First-principles data

DD-PBE0 on HSE06 geometries run on monoclinic HfO2 (P21/c, #14), complex of Mg substituting for Hf and a missing O atom, charge -1, spin 1/2, on the O site with 3 Hf at a mean 2.08 Å, about C1 symmetry, nucleus: Hf with 6 O at 2.03 to 2.23 Å, with the most spin (remark: hardly checked against measurements for such a metal; the orbital term is left out, and may be large; the isotropic part lacks core polarization) finished: isotropic ¹⁷⁷Hf hyperfine coupling a = 225 MHz, axial ¹⁷⁷Hf hyperfine coupling b (A∥ = a + 2b) = 15.0 MHz
PBEsol run on 8-formula-unit CaTiO3 perovskite supercell with 4 Hf substituted for Ti, single SQS, zero stress, space group P1, pseudocubic axes with a ≤ b ≤ c (remark: the same calculation in PBEsol on the r2SCAN+rVV10 structure missed its lab check) finished: optical permittivity along a = 5.03, optical permittivity along b = 5.08, optical permittivity along c = 5.08